First-principles data

r2SCAN+rVV10 gives Nb3Te4 in #176 a spin polarisation of the current, negative for the minority spin of 0.0 %, a root-mean-square Fermi velocity of 2.19 10⁵ m/s, a lowest plasma frequency of any direction of 0.50 eV, a resistivity times mean free path of 48.8 10⁻¹⁶ Ω m², a resistivity times mean free path, along the best axis of 17.9 10⁻¹⁶ Ω m² and a resistivity times mean free path, along the worst axis of 351.7 10⁻¹⁶ Ω m².

r2SCAN+rVV10 gives K2BaNi2P2 in #12 a spin polarisation of the current, negative for the minority spin of 0.0 %, a root-mean-square Fermi velocity of 3.82 10⁵ m/s, a lowest plasma frequency of any direction of 0.72 eV, a resistivity times mean free path of 34.5 10⁻¹⁶ Ω m², a resistivity times mean free path, along the best axis of 13.3 10⁻¹⁶ Ω m² and a resistivity times mean free path, along the worst axis of 217.6 10⁻¹⁶ Ω m².

DFT-HSE06 gives SrCdAsH in #156 a calculated band gap of 1.85 eV.

DFT-r2SCAN gives Na3As-type Na3P a calculated least direct gap of 0.95 eV.

DFT-r2SCAN predicts that Ruddlesden-Popper Sr2ZrO4 has a density of 5.08 g/cm³ and an energy above competing phases of 27 meV/atom.

DFT-PBEsol predicts that Sc2MoC2N in #194 has a resistivity at 300 K of a square wire 8 nm wide of 122.6 μΩ cm.

DFT-r2SCAN predicts that CsHBr4 in #8 has a density of 3.72 g/cm³ and a cohesive energy of 2.21 eV/atom.

DFT-r2SCAN predicts that Li5AsO5 in #12 has a density-of-states mass of the electrons of 0.65 mₑ, an electron mass in the lightest direction of 0.50 mₑ, an electron mass in the heaviest direction of 1.07 mₑ, an electrons' distance to the next band at their edge of 2.38 eV, a density-of-states mass of the holes of 14.36 mₑ and a hole mass in the lightest direction of 1.31 mₑ.

DFT-r2SCAN predicts that CuAlCl4 in #82 has an electronic permittivity of 2.87, a lowest optical vibration of 59 cm⁻¹, a highest vibration at Γ, with the longitudinal shift of 510 cm⁻¹ and a frequency of Cu in step with its own copies of 108 cm⁻¹.

HSE06+D3 gives LaBi2Te2I5 in #6 a calculated least direct gap of 1.81 eV, a density of 6.34 g/cm³ and an energy above competing phases of 40 meV/atom.

DFT-r2SCAN gives BaAg4As2 in #166 a calculated band gap of 0.00 eV.

DFT-PBE gives MnVSe in #216 a hole mass in the heaviest direction of 0.85 mₑ, a density-of-states mass of the holes of 3.57 mₑ, a holes' distance to the next band at their edge of 0.00 eV, a holes' least distance to the next band, among the states near their edge of 0.00 eV and a complexity factor of the electrons of 3.3.